Formula	System	Method	Remark	Result
an isolated pair of neutral F and K atoms	lowest electronic state found, spin-unrestricted	scalar-relativistic MP2	unlike r2SCAN's	net number of unpaired electrons at 0.4 Å 2
an isolated pair of neutral Ni and Zn atoms	lowest electronic state found, spin-unrestricted	scalar-relativistic LDA	unlike r2SCAN's	net number of unpaired electrons at 1.8 Å 0.00; net number of unpaired electrons at 2 Å 0.00
two-atom system of uncharged Cr and Fe in free space	lowest-energy state found, separate α and β spatial orbitals	scalar-relativistic r²SCAN	-	net number of unpaired electrons at 0.2 Å 2; net number of unpaired electrons at 0.35 Å 0.00; net number of unpaired electrons at 0.4 Å 0.00; net number of unpaired electrons at 0.45 Å 2; net number of unpaired electrons at 0.5 Å 2; net number of unpaired electrons at 0.6 Å 2
two-atom system of uncharged Sc and Mn in free space	lowest-energy state found, separate α and β spatial orbitals	scalar-relativistic r²SCAN	spin-contaminated, so the true ground state's may differ	net number of unpaired electrons at 1.8 Å 2; net number of unpaired electrons at 2 Å 2
an isolated pair of neutral He and Li atoms	lowest electronic state found, spin-unrestricted	scalar-relativistic r²SCAN	-	net number of unpaired electrons at 1.2 Å 1; net number of unpaired electrons at 1.3 Å 1; net number of unpaired electrons at 1.4 Å 1; net number of unpaired electrons at 1.5 Å 1; net number of unpaired electrons at 1.6 Å 1; net number of unpaired electrons at 1.8 Å 1
an isolated pair of neutral Y and Bi atoms	lowest electronic state found, spin-unrestricted	scalar-relativistic r²SCAN	spin-contaminated, so the true ground state's may differ	net number of unpaired electrons at 1.8 Å 0.00; net number of unpaired electrons at 2 Å 0.00
an isolated pair of neutral Y and I atoms	lowest electronic state found, spin-unrestricted	scalar-relativistic MP2	unlike r2SCAN's	net number of unpaired electrons at 1.5 Å 2; net number of unpaired electrons at 1.6 Å 0.00
two-atom system of uncharged Zn and Pb in free space	lowest-energy state found, separate α and β spatial orbitals	scalar-relativistic r²SCAN	-	net number of unpaired electrons at 0.45 Å 0.00; net number of unpaired electrons at 0.5 Å 0.00; net number of unpaired electrons at 0.6 Å 0.00; net number of unpaired electrons at 0.7 Å 0.00; net number of unpaired electrons at 0.8 Å 0.00; net number of unpaired electrons at 0.9 Å 0.00
an isolated pair of neutral Mo and Ru atoms	lowest electronic state found, spin-unrestricted	scalar-relativistic ωB97M-V	unlike r2SCAN's	net number of unpaired electrons at 0.45 Å 2; net number of unpaired electrons at 0.5 Å 2; net number of unpaired electrons at 1.1 Å 2
an isolated pair of neutral B and Ag atoms	lowest electronic state found, spin-unrestricted	scalar-relativistic r²SCAN	-	net number of unpaired electrons at 0.9 Å 0.00; net number of unpaired electrons at 1 Å 0.00; net number of unpaired electrons at 1.1 Å 0.00; net number of unpaired electrons at 1.2 Å 0.00; net number of unpaired electrons at 1.3 Å 0.00; net number of unpaired electrons at 1.4 Å 0.00
two-atom system of uncharged Cl and Mo in free space	lowest-energy state found, separate α and β spatial orbitals	scalar-relativistic r²SCAN	-	net number of unpaired electrons at 2 Å 5
two-atom system of uncharged Ar and Re in free space	lowest-energy state found, separate α and β spatial orbitals	scalar-relativistic r²SCAN	-	net number of unpaired electrons at 0.7 Å 1; net number of unpaired electrons at 0.8 Å 1; net number of unpaired electrons at 0.9 Å 3; net number of unpaired electrons at 1 Å 3; net number of unpaired electrons at 1.1 Å 1; net number of unpaired electrons at 1.2 Å 1
an isolated pair of neutral Ge and Sn atoms	lowest electronic state found, spin-unrestricted	scalar-relativistic PBE0	unlike r2SCAN's	net number of unpaired electrons at 0.4 Å 2
two-atom system of uncharged Be and Xe in free space	lowest-energy state found, separate α and β spatial orbitals	scalar-relativistic Hartree-Fock	unlike r2SCAN's	net number of unpaired electrons at 1.8 Å 2; net number of unpaired electrons at 2 Å 2
two-atom system of uncharged Ca and Xe in free space	lowest-energy state found, separate α and β spatial orbitals	scalar-relativistic r²SCAN	-	net number of unpaired electrons at 0.7 Å 0.00; net number of unpaired electrons at 0.8 Å 0.00; net number of unpaired electrons at 0.9 Å 0.00; net number of unpaired electrons at 1 Å 0.00; net number of unpaired electrons at 1.1 Å 4; net number of unpaired electrons at 1.2 Å 4
two-atom system of uncharged Mo and Hg in free space	lowest-energy state found, separate α and β spatial orbitals	scalar-relativistic Hartree-Fock	unlike r2SCAN's	net number of unpaired electrons at 1.6 Å 6
two-atom system of uncharged Mg and Ar in free space	lowest-energy state found, separate α and β spatial orbitals	scalar-relativistic r²SCAN	spin-contaminated, so the true ground state's may differ	net number of unpaired electrons at 0.4 Å 0.00; net number of unpaired electrons at 0.45 Å 2
an isolated pair of neutral H and Ba atoms	lowest electronic state found, spin-unrestricted	scalar-relativistic CCSD(T)	unlike r2SCAN's	net number of unpaired electrons at 0.05 Å 1; net number of unpaired electrons at 0.07 Å 1
two-atom system of uncharged Ar and Zn in free space	lowest-energy state found, separate α and β spatial orbitals	scalar-relativistic r²SCAN	-	net number of unpaired electrons at 3 Å 0.00; net number of unpaired electrons at 3.25 Å 0.00; net number of unpaired electrons at 3.5 Å 0.00
two-atom system of uncharged As and Os in free space	lowest-energy state found, separate α and β spatial orbitals	scalar-relativistic r²SCAN	-	net number of unpaired electrons at 1.4 Å 1; net number of unpaired electrons at 1.5 Å 1; net number of unpaired electrons at 1.6 Å 1; net number of unpaired electrons at 1.8 Å 1; net number of unpaired electrons at 2 Å 1
two-atom system of uncharged N and Fe in free space	lowest-energy state found, separate α and β spatial orbitals	scalar-relativistic LDA	unlike r2SCAN's	net number of unpaired electrons at 0.35 Å 1; net number of unpaired electrons at 0.4 Å 1; net number of unpaired electrons at 0.45 Å 1; net number of unpaired electrons at 0.5 Å 1; net number of unpaired electrons at 1.3 Å 1; net number of unpaired electrons at 1.4 Å 1
two-atom system of uncharged Sn and Xe in free space	lowest-energy state found, separate α and β spatial orbitals	scalar-relativistic r²SCAN	-	net number of unpaired electrons at 0.35 Å 2; net number of unpaired electrons at 0.4 Å 2; net number of unpaired electrons at 0.45 Å 2; net number of unpaired electrons at 0.5 Å 2; net number of unpaired electrons at 0.7 Å 2; net number of unpaired electrons at 0.9 Å 2
two-atom system of uncharged Li and Cr in free space	lowest-energy state found, separate α and β spatial orbitals	scalar-relativistic r²SCAN	-	net number of unpaired electrons at 0.07 Å 3; net number of unpaired electrons at 0.1 Å 3; net number of unpaired electrons at 0.125 Å 3; net number of unpaired electrons at 0.15 Å 3; net number of unpaired electrons at 0.2 Å 3; net number of unpaired electrons at 0.25 Å 3
two-atom system of uncharged Ag and I in free space	lowest-energy state found, separate α and β spatial orbitals	scalar-relativistic r²SCAN	-	net number of unpaired electrons at 0.35 Å 0.00; net number of unpaired electrons at 0.4 Å 0.00; net number of unpaired electrons at 0.45 Å 0.00; net number of unpaired electrons at 0.5 Å 2; net number of unpaired electrons at 0.6 Å 2; net number of unpaired electrons at 0.8 Å 2